First-principles data

| Formula | Space group | Case | Functional | Remark | Result |
|---|---|---|---|---|---|
| Pd3Sn | I4/mmm, No. 139 | (100) surface plane, 4.1 Å film | DFT-PBEsol | - | surface energy σ 1.57 J/m² |
| Sr3Ca3As4P2 | P-62m | Si substituting for P, 1 in 6 | r²SCAN+D3(BJ)-ATM | doubtful | total magnetic moment per cell 0.500 μ_B; maximum atom-resolved spin moment 0.100 μ_B |
| D019 PuGa3 | - | - | MS1 | not the ground state | density of states within about 0.4 eV of the Fermi energy 1.768 states/eV per atom; spin polarization around the Fermi energy 76.33 %; maximum atom-resolved spin moment 5.113 μ_B |
| Zr6CoSi2 | P31m | neutral O interstitial, 27-atom cell | DFT-PBEsol | - | density of states within about 0.4 eV of the Fermi energy 0.901 states/eV per atom |